Ba3Sr3Se2Te4 (C2) was studied in PET-OMat-S (machine-learned potential), where its shear sound speed (polycrystalline) equals 2.011 km s⁻¹ and its θD^el equals 195.9 K.
Cr5Al4Si (P4/mmm) was studied in DFT-r2SCAN, where its shear sound speed (polycrystalline) equals 3.648 km s⁻¹ and its θD^el equals 510.0 K.
Within PET-OMat-S (machine-learned potential), Cr2Sn3Ge (Amm2) is found to have a shear sound speed (polycrystalline) of 2.547 km s⁻¹ and a θD^el of 325.6 K.
Within PET-OMat-S (machine-learned potential), Sr2PtAuZn2Si4 (C222) is found to have a shear sound speed (polycrystalline) of 2.485 km s⁻¹ and a θD^el of 307.9 K.
Within DFT-PBEsol, Sr2PdO4 (Cmmm) is found to have a shear sound speed (polycrystalline) of 3.063 km s⁻¹ and a θD^el of 399.6 K.
Si2GeP4 (Imma) was studied in MACE-MPA-0 (machine-learned potential), where its shear sound speed (polycrystalline) equals 3.004 km s⁻¹ and its θD^el equals 384.1 K.
Within DFT-PBEsol, TiNi2Al9 (P-1) is found to have a shear sound speed (polycrystalline) of 3.314 km s⁻¹ and a θD^el of 453.1 K.
YCuMnGe2 (I-4m2) was studied in HISS, where its shear sound speed (polycrystalline) equals 2.848 km s⁻¹ and its θD^el equals 359.6 K.